## P21/m Pt6Si5(001) on P-3m1 La2O2Se(0001)
r2SCAN+rVV10 results
shortest interatomic distance across the interface: 1.71 Å
interface dipole: 2.85 eV

## chalcopyrite MgGeAs2(101)/tetragonal CuInSe2(101), lattice match 2
r2SCAN+rVV10 results
work of separation per unit interface area: 0.92 J/m^2
shortest interatomic distance across the interface: 2.30 Å
interface dipole: -0.31 eV